trigonal Ta<sub>2</sub>Nb<sub>4</sub>C<sub>3</sub>N<sub>3</sub> in P-3m1, neutral C self-interstitial, supercell size: 48 atoms by r²SCAN+SOC -> DOS near E<sub>F</sub> (about ±0.4 eV) 0.296 states/eV per atom
CrPt7 in Fm-3m, Fe substituting for Cr, 1 in 4 by rev-vdW-DF2 -> DOS near E<sub>F</sub> (about ±0.4 eV) 1.358 states/eV per atom, spin polarization near the Fermi level 14.78 %, total spin magnetic moment of the cell 15.65 Bohr magnetons, maximum atom-resolved spin moment 3.198 Bohr magnetons